Computed values

Compound & System & Functional & Remark & Smallest-magnitude principal value of the ¹⁷⁷Hf hyperfine tensor [MHz] & Principal component of A(¹⁷⁷Hf) with the second-largest magnitude [MHz] & Hafnium-177 hyperfine interaction tensor eigenvalue farthest from zero [MHz] \\
\hline
m-hafnia & complex formed by W substituting for Hf and Ca substituting for Hf, charge -1, spin 1/2, about C1 symmetry, nucleus: Hf with 7 O at 2.04 to 2.23 Å, 3.41 Å from the atom with the most spin & hybrid DFT (HSE06) & hardly checked against measurements for such a metal; the isotropic part lacks core polarization & 23.7 & 24.5 & 26.5 \\